r2SCAN+rVV10 gives the (110) surface of rutile (P42/mnm) TiO2 (with water at a chemical potential of -1.0 eV from a free molecule's energy at 0 K, lowest termination found) (remark: not checked against measurements) a water coverage of 5.2 H2O per nm².
r2SCAN+rVV10 predicts that the (100) surface of non-polar orthorhombic (Pbcn) ZrO2 (with water at a chemical potential of -1.5 eV from a free molecule's energy at 0 K, lowest termination found) (remark: not checked against measurements; the Pbcn crystal isn't quite a minimum) has a water coverage of 6.9 H2O per nm².
r2SCAN+rVV10 predicts that the (001) surface of non-polar orthorhombic (Pbcn) HfO2 (with water at a chemical potential of -1.5 eV from a free molecule's energy at 0 K, lowest termination found) (remark: not checked against measurements) has a water coverage of 7.2 H2O per nm².
r2SCAN+rVV10 predicts that the (010) surface of monoclinic (P21/c) Hf0.5Zr0.5O2 (with water at a chemical potential of -1.5 eV from a free molecule's energy at 0 K, lowest termination found) (remark: not checked against measurements) has a water coverage of 7.5 H2O per nm².